Calculated properties

| Compound | Symmetry | Theory | Result | measured |
|---|---|---|---|---|
| strontium yttrium niobate | C2/m | DFT (r2SCAN) | calculated least direct gap slope with log volume -3.03 eV; hydrostatic bulk modulus 147 GPa | - |
| Fe3Pd4Cu | P4/mmm | DFT (r2SCAN) | field gradient Vzz (Cu) -0.65 ×10²¹ V/m²; field gradient's asymmetry (Cu) 0.00; quadrupole coupling size (Cu) 3.47 MHz; highest NQR line (Cu) 1.73 MHz | - |
| NbWMo2 | Immm | DFT (r2SCAN) | width of hyperbolic range 0.00 eV; mean interband ε2 from 800 to 2500 nm 33 | - |
| Y2Sc2CSb2 | I4/mmm | DFT (r2SCAN) | mean spins with what they induce (Y) 0.26 μB; mean spins with what they induce (Sc) 0.35 μB | - |
| V3Rh2Ir | Cmmm | DFT (r2SCAN) | states at Fermi level with spin-orbit coupling 0.86 per eV per atom; cohesive energy with spin-orbit coupling 5.60 eV/atom | - |
| RbAgRu2O8 | C2/m | hybrid DFT (HSE06) | calculated band gap 0.5 eV | - |
| TaNb14Ir | Cmmm | DFT (r2SCAN) | nearest neighbours (Nb–Ir) 2.80 Å; nearest neighbours (Ta–Nb) 2.81 Å; nearest neighbours (Nb–Nb) 2.82 Å | - |
| RaCoCl4 | I4_1/amd | hybrid DFT (HSE06) | calculated band gap 4.8 eV | - |
| gold monosulfide | C2/c | DFT (r2SCAN) | mean Bader basin volume (Au) 21.4 Å³; mean Bader basin volume (S) 19.2 Å³ | - |
| Ba2ThPuS6 | P2_1/c | r2SCAN+rVV10 | hole mass (along b) 2.0 m_e; hole mass (at 8° from a) 3.5 m_e; hole mass (at 8° from the normal to the ab plane) 4.5 m_e | - |
| erythrosiderite (K2FeCl5·H2O) | - | r2SCAN+U | Neel temperature 16 K; mean field temperature 25 K; Curie Weiss temperature -38 K; magnon bandwidth 3.3 meV; fastest magnon speed 2.3 km/s; slowest magnon speed 0.69 km/s | Néel temperature = 14 K (magnetic susceptibility) |
| In5Bi2Te | Cm | r2SCAN+rVV10 | band centre from the Fermi level (filled shells, Bi 6p) -2.81 eV; electrons per atom (filled shells, Te 5s) 1.7; band centre from the Fermi level (filled shells, Te 5s) -11.55 eV; electrons per atom (filled shells, Te 5p) 4.2; band centre from the Fermi level (filled shells, Te 5p) -3.20 eV | - |
| FrNdSe2 | R-3m | r2SCAN+rVV10 shifted to the HSE06 gap | refractive index at long wavelengths 2.31; electronic permittivity 5.33; refractive index at 589 nm 2.47; birefringence at long wavelengths 0.069; birefringence at 589 nm 0.093; Abbe number 9.4 | - |
| Cs4HBrCl2 | P2/m | r2SCAN+rVV10 | field gradient Vzz (H) -0.006 ×10²¹ V/m²; field gradient's asymmetry (H) 0.41; quadrupole coupling size (H) 0.0004 MHz; highest NQR line (H) 0.0004 MHz; field gradient Vzz (Br) 0.50 ×10²¹ V/m²; field gradient's asymmetry (Br) 0.21 | - |
| HfTiSnC | P6_3mc | DFT (r2SCAN) | electrons per atom (filled shells, Hf 5d) 3.0; electrons per atom (filled shells, Ti 3d) 2.8; band centre from the Fermi level (filled shells, Ti 3d) -2.57 eV; electrons per atom (filled shells, Sn 5s) 1.4; band centre from the Fermi level (filled shells, Sn 5s) -7.83 eV; electrons per atom (filled shells, Sn 5p) 2.8 | - |
| Ca4Ir8P7 | P2_1/m | DFT (r2SCAN) | electrons per atom (filled shells, Ir 5d) 8.0; band centre from the Fermi level (filled shells, Ir 5d) -3.60 eV; electrons per atom (filled shells, P 3p) 3.7; band centre from the Fermi level (filled shells, P 3p) -5.21 eV | - |
| BaCaZrSnO6 | F-43m | DFT (r2SCAN) | mean Bader basin volume (Ba) 21.6 Å³; mean Bader basin volume (Ca) 14.0 Å³; mean Bader basin volume (Zr) 9.6 Å³; mean Bader basin volume (Sn) 9.3 Å³; mean Bader basin volume (O) 14.2 Å³ | - |
| HfIr6Al5 | Immm | DFT (r2SCAN) | formation energy -1.0 eV/atom | - |
| Ca2IrGa3 | P6_3/mmc | DFT (r2SCAN) | reflectance (450 nm) 51 %; reflectance (550 nm) 50 %; reflectance (633 nm) 52 %; reflectance (650 nm) 51 % | - |
| HfRh7As2 | I4/mmm | DFT (r2SCAN) | interband ε2 (3 eV) 15; interband ε2 (5 eV) 12 | - |
| ordered In0.2Ga0.6Al0.2 | C2/m | DFT (r2SCAN) | states at the Fermi level 0.35 per eV per atom | - |
| La2WN3 | Immm | DFT (r2SCAN) | formation energy -1.3 eV/atom | - |
| BiCuSnSe3 | P2_1/m | r2SCAN+rVV10 | hole mass (along b) 0.15 m_e; hole mass (at 3° from the normal to the bc plane) 0.93 m_e; hole mass (at 3° from c) 3.6 m_e | - |
| CaZr4S8 | C2/m | DFT (r2SCAN) | electrons per atom (filled shells, Zr 4d) 2.7; electrons per atom (filled shells, S 3p) 4.7; band centre from the Fermi level (filled shells, S 3p) -3.99 eV | - |